According to r2SCAN + Landauer transport, interstitial O at the 52.2° Σ75 asymmetric GB in bcc Mo with (3 -4 0)/(2 -11 10) planes (MLIP stability rank 58/142 (rank 1 most stable), solute coverage 0.67 atoms/nm²) (remark: this method missed its lab check on pure metals' clean boundaries; it moved off that site as it relaxed) has a specific resistance added to the clean boundary's of 0.021 fΩ m², a specific resistance of 0.965 fΩ m², a mean electron reflection probability (incident from the (3 -4 0) grain) of 53.6 %, a mean electron reflection probability (incident from the (2 -11 10) grain) of 52.8 % and a Landauer conductance per area of 0.5512 ×10¹⁵ S/m².